Simulation summary

According to r2SCAN, Ba2Pd6GaSn in C2/m has an elastic modulus c$_{46}$ of -9.6 GPa.